Simulation summary

According to r2SCAN, the Mg interstitial (Mg$_\text{i}$) in V$_2$AlC (vanadium aluminum carbide) (#194) (remark: not checked against measurements; it pushes an atom of Al off its site) has a solution energy (against bulk Mg) of 4.68 eV.

According to LAK on r²SCAN geometries, an O atom (bonded to 2 In, 1 Ga and 1 Zn at 1.84 to 2.33 Å) in amorphous In-Ga-Zn oxide (In:Ga:Zn = 5:1:6) (defect-free, quenched sample 5) (remark: such values missed their lab check; a learned potential made the glass) has a quadrupole coupling C_Q of ¹⁷O of 3.62 MHz.

According to rev-vdW-DF2, a 5-layer stack of InSe in AbbA BccB AbbA BccB CaaC stacking (sites lettered from the bottom, anions in capitals) (remark: not checked against measurements) has a mean electrostatic potential at layer 2's atoms minus layer 1's (from the bottom) of 11.7 mV, a mean electrostatic potential at layer 3's atoms minus layer 2's (from the bottom) of 16.1 mV, a mean electrostatic potential at layer 4's atoms minus layer 3's (from the bottom) of -11.1 mV and a mean electrostatic potential at layer 5's atoms minus layer 4's (from the bottom) of -29.8 mV.

At the HSE06 level, amorphous indium gallium tin oxide (In:Ga:Sn = 4:1:1 in atomic ratio) with interstitial hydrogen (Fermi level at the conduction band edge, relative to ½H$_2$) (remark: a learned potential made the glass; not checked against measurements) shows a standard deviation over sites of the formation energy (charge +1) of 0.25 eV and a standard deviation over sites of the formation energy (charge -1, counting only the hydride at -1) of 0.38 eV.